Simulation summary

[HSE06] Cu2ZnGeTe4 (space group I-4): calculated E_LUMO − E_HOMO = 0.695 eV
[r2SCAN] SrCa2O3 (space group P-3m1), Se substituting for O (next to 3 Ca and 3 Sr), 1 in 12: unit-cell parameter a = 3.560 Å, unit-cell edge length c = 8.747 Å, mean dopant–neighbour distance over the 6 closest atoms = 2.720 Å, change in average atomic volume = 6.754 %
[r²SCAN+rVV10] ordered YTe0.5S0.5 (space group R3m, no. 160): density of states within about 0.2 eV of the Fermi energy = 0.171 states/eV per atom, ⟨vF⟩ = 3.286 10⁵ m/s
[LDA] CdPbSe4Sn2 (space group Pmmm, no. 47) (remark: doubtful: it includes the strain energy of another functional's geometry): heat of formation = -0.45 eV/atom
[MACE-MPA-0 (machine-learned potential)] IrO6RhSr (space group P312, no. 149): G_VRH = 30.35 GPa, Young's modulus (Voigt–Reuss–Hill average) = 80.85 GPa, Γ-point frequency of the computational cell's topmost phonon branch = 598.3 cm-1, ΔE_mix vs. P-31m SrIr2O6 and P-31m SrRh2O6 = -37.25 meV atom⁻¹, Poisson's ratio (Hill) = 0.332, vL (polycrystal) = 4.455 km/s
[HSE06] Cd4SSe2Te (space group Cm, no. 8): heat of formation = -0.69 eV/atom
[r2SCAN] AlCuSTe (space group I2_12_12_1, no. 24), Co(Al) center, 1-in-8 replacement: unit-cell parameter a = 5.629 Å, unit-cell parameter b = 5.640 Å, unit-cell edge length c = 11.30 Å, mean dopant–neighbour distance over the 4 closest atoms = 2.421 Å, change in average atomic volume = -0.780 %
[PET-OMat-S+D3(BJ) (machine-learned potential)] (110)-oriented NiO4Te surface (space group Imma, no. 74), thickness t = 4.3 Å (remark: not the ground state): surface energy per unit area = 0.86 J m⁻²